DFT-r2SCAN predicts that a neutral N vacancy defect in triclinic Th5N4H8 (P-1) has a change in total cell magnetization due to one vacancy of 0.00 Bohr magnetons. DFT-HSE06 gives tetragonal BeCdS2 (I-42d) a computed E_gap of 3.56 eV. DFT-HSE06 gives LuPaO4 (P42/mmc) a computed lowest direct bandgap of 4.64 eV, a ρ_calc of 10.44 g/cm³ and an energy above the lowest-energy combination of other phases of -119 meV per atom. G0W0 with spin-orbit coupling predicts that Mg9PdSi10P20 (I-4) has a computed E_gap of 1.18 eV. DFT-r2SCAN gives NaSr2Co8Be3Si5 (P4/mmm) a formation enthalpy of -0.44 eV per atom. DFT-r2SCAN predicts that monoclinic CuGd15Ca8O32 (C2/m) has a computed E_gap of 0.89 eV. DFT-PBEsol predicts that the (001) surface plane of orthorhombic Al2PdOs3ZrHfBa (Pmmn) has a surface energy σ of 0.20 J/m2. the study of a defect in HSE06 (with r2SCAN's lattice and size correction) predicts that an O vacancy defect in rhombohedral TaBa2TlO6 (R-3) has a donor ionisation energy E_C − E_D calculated with HSE06 of 1.65 eV and a distance of the deepest anion-vacancy transition level from the closest band edge in HSE06 of 1.65 eV. DFT-PBEsol gives the (110) surface plane of tetragonal CuHf (P4/nmm) a surface energy σ of 1.94 J/m2. HSEsol gives orthorhombic RhScO3 (Ibca) a formation enthalpy of -2.33 eV per atom. DFT-r2SCAN gives monoclinic Sc2Te3 (C2/c) a net magnetization of 0.00 μ_B/atom. DFT-r2SCAN predicts that HfPt7Cu (P312) has a formation enthalpy of -0.52 eV per atom. DFT-r2SCAN predicts that WMo2B2 (Pmmn) has a net magnetization of 0.00 μ_B/atom. DFT-r2SCAN predicts that hexagonal Sn2ZnCo3 (P-6m2) has a max. atomic moment of 1.55 Bohr magnetons, a μ_0M_s of 0.00 T, a magnitude of the spin polarization at the Fermi level of 0.00 % and a lowest energy among non-FM spin configurations, referenced to FM of -17.3 meV per magnetic atom. DFT-r2SCAN predicts that Hf3Ti2N6 (P63/mmc) has a net magnetization of 0.00 μ_B/atom. DFT-r2SCAN predicts that the (041) surface plane of orthorhombic Cu2Pd5Si (Pbam) has an electron work function of 4.90 eV.